crystal	case	functional	remark	isotropic component of the ¹⁷⁷Hf hyperfine tensor [MHz]	¹⁷⁷Hf anisotropic hyperfine parameter b (A∥ = a + 2b) [MHz]
baddeleyite-type HfO2	C(O) defect, charge -1, spin 1/2, on the O site with 4 Hf at a mean 2.20 Å, about C1 symmetry, nucleus: Hf with 6 O at 2.05 to 2.29 Å and 1 C at 2.18 Å, 2.18 Å from the atom with the most spin	r2SCAN on HSE06 geometries	this charge is never the stable one; the isotropic part lacks core polarization	31.7	5.25